Simulation summary

B2 LiTl by RPBE + Boltzmann transport with electron-phonon scattering (remark: the same calculation in r2SCAN missed its lab check; the phonons aren't converged) → phonon-limited electrical resistivity at 295 K 12.9 μΩ·cm, λ$_{mfp}$ at 295 K, from ρλ/ρ$_e$-ph 6.76 nm
ScIr$_3$B [Pm-3m, #221] by r²SCAN + Boltzmann transport with electron-phonon scattering (remark: this method missed its lab check) → phonon-limited electrical resistivity at 295 K 28.0 μΩ·cm, λ$_{mfp}$ at 295 K, from ρλ/ρ$_e$-ph 5.02 nm
L12 MgAg$_3$ by RPBE + Boltzmann transport (remark: the same calculation in r2SCAN missed its lab check) → phonon-limited electrical resistivity at 295 K 3.27 μΩ·cm, phonon-limited electrical resistivity at 373 K 4.18 μΩ·cm, phonon-limited electrical resistivity at 673 K 7.63 μΩ·cm
Li$_2$PtIn [F-43m, #216] by RPBE + Boltzmann transport (remark: the same calculation in r2SCAN missed its lab check) → phonon-limited electrical resistivity at 295 K 10.5 μΩ·cm, phonon-limited electrical resistivity at 373 K 13.5 μΩ·cm, phonon-limited electrical resistivity at 673 K 24.9 μΩ·cm